DFT results

Q: What does r²SCAN give for Sm3BeCrS7 (#173)?
A: The energy offset ΔE to the next same-spin valence band is 0.00 eV.

Q: What does r2SCAN+U give for TiTa2O6 (#12)?
A: The energy offset ΔE to the next same-spin valence band is 0.73 eV.

Task: estimate the r2SCAN+U result for BaSrMn2O5 (#123).
Answer: energy offset ΔE to the next same-spin valence band 0.00 eV

Task: estimate the r²SCAN result for AcNiPuS4 (#2).
Answer: energy offset ΔE to the next same-spin valence band 0.16 eV

Q: What does r²SCAN give for Na2InCrSe4 (P2/m)?
A: The energy offset ΔE to the next same-spin valence band is 0.02 eV.

Q: What does r2SCAN+U give for KFe(SeO4)2 (#12)?
A: The energy offset ΔE to the next same-spin valence band is 0.03 eV.

Task: estimate the r²SCAN result for elpasolite K2NaCuF6.
Answer: energy offset ΔE to the next same-spin valence band 0.00 eV

Q: What does r2SCAN+U give for MnFe3(PO4)4 (#7)?
A: The energy offset ΔE to the next same-spin valence band is 0.18 eV.

Task: estimate the r²SCAN result for K2CuF5 (#123).
Answer: energy offset ΔE to the next same-spin valence band 0.65 eV

Task: estimate the r2SCAN+U result for SrCo3(P2O7)2 (#14).
Answer: energy offset ΔE to the next same-spin valence band 0.09 eV

Q: What does r2SCAN+U give for YU2O6 (#44)?
A: The energy offset ΔE to the next same-spin valence band is 0.08 eV.

Task: estimate the r2SCAN+rVV10 result for C24H24Cu2N6O12 (#2).
Answer: energy offset ΔE to the next same-spin valence band 0.22 eV